DFT results

ordered Sr0.5Ca0.5Au in Fm-3m (wavelength: 633, thickness: 10) was studied in PBEsol, for the best-conducting or the mean polarisation (remark: above a zero of ε1 at 2.19 eV that is too damped to count), where its lowest plasmon energy (best-conducting or mean polarization) equals 6.34 eV. Within r²SCAN, KTaB2O6 in Pmn21 is found to have an electronic dielectric constant of 3.05, a lowest zone-center optical phonon frequency of -13 cm-1, a highest phonon frequency at Γ with the non-analytical term correction of 1537 cm-1 and a phonon contribution to the static relative permittivity of 8.6. Ti3NbSb2 in P-4m2 was studied in PBEsol, where its theoretical electronic band gap equals 0.00 eV. Within an optimally tuned hybrid (PBE-based, with a spin-orbit correction), delafossite CuRhO2 in R-3m is found to have a theoretical optimally tuned hybrid-functional separation between the lowest direct gap and the fundamental gap of 0.72 eV. CdI in P-3m1 was studied in optB86b-vdW, where its formation energy from the elements equals -0.38 eV per atom. K2TiOF4 in P4mm was studied in r2SCAN+rVV10, where its low-frequency dielectric constant equals 8.6. Within r2SCAN+rVV10, SrTlAs in Pnma is found to have a volume of 29.4 A^3/atom. silver aluminum telluride (AgAlTe2) in P-4m2 was studied in HSE06, where its theoretical electronic band gap equals 1.47 eV. Measurements on AgAlTe2 (I-42d) find a band gap of 2.27 eV. CaFe2Si2 in I4/mmm was studied in r²SCAN, where its ρ equals 4.42 g/cm³ and its DOS at the Fermi level equals 0.40 per eV per atom. InGaS3 in P3m1 was studied in r2SCAN+rVV10, where its formation energy from the elements equals -0.78 eV per atom. Within r²SCAN, Zn6SiO8 in I-42m is found to have a me* of 0.30 m₀. Within PBEsol, Reuss's bound at 300 K, KSm2Hg2Tl in P4/mmm is found to have a PBEsol Reuss bulk modulus KR at 300 K of 33 GPa.